Calculated properties

RPBE//rev-vdW-DF2 predicts that Mo((CH3)3CN)2(C2H5)Cl adsorbed on Mo(110) (remark: the same calculation in rev-vdW-DF2 missed its lab check; a bond is so stretched that an adsorbate may be little more than its pieces; some starts fell apart, so it may be short-lived) has a formation energy with Mo(s), CH4(g), NH3(g), HCl(g) and H2(g) as reference species of 7.65 eV.
optB88-vdW//rev-vdW-DF2 predicts that SiHI2 on Si-terminated tetragonal MoSi2(112) with 19.4 preadsorbed Mo atoms per nm² (1.24 nm² surface supercell) (remark: the same calculation in rev-vdW-DF2 missed its lab check on clean surfaces; an adsorbed state may be short-lived) has a ΔEf (vs. HI(g), SiH4(g), H2(g)) of -4.78 eV.
HISS gives F_O in a-InGaZnO4 (for EF at the conduction band minimum and ½F2 and ½O2 reservoirs, at the oxygen site formerly bound to gallium at 1.83 and 1.85 Å and zinc at 1.96 Å) (remark: a learned potential made the glass; not checked against measurements; one site in one model) a defect formation energy, q = +1 of 0.16 eV.
r2SCAN+rVV10//rev-vdW-DF2 predicts that IrF on Ir(211) (remark: the same calculation in rev-vdW-DF2 missed its lab check) has an E_form (ref. Ir(s), HF(g), H2(g)) of -0.35 eV.